Computed values

When monoclinic MgMoO4 [#13] is calculated with r2SCAN shifted to the HSE06 gap, the photon energy at which the direct absorption coefficient reaches 1 μm⁻¹ is 3.95 eV, the calculated E_onset − Eg is 0.23 eV, the photon energy at which the direct absorption coefficient reaches 10 μm⁻¹ is 4.06 eV, the α at 589 nm (direct transitions only) is 0.00 per μm and the ideal solar cell efficiency for a 0.5 μm thick absorber with direct absorption only is 0.0 %.

When triclinic Zn2FeV3O11 [#2] is calculated with r2SCAN+U shifted to the HSE06 gap, the photon energy at which the direct absorption coefficient reaches 1 μm⁻¹ is 3.51 eV, the calculated E_onset − Eg is 0.02 eV, the photon energy at which the direct absorption coefficient reaches 10 μm⁻¹ is 4.12 eV, the α at 589 nm (direct transitions only) is 0.00 per μm and the ideal solar cell efficiency for a 0.5 μm thick absorber with direct absorption only is 1.2 %.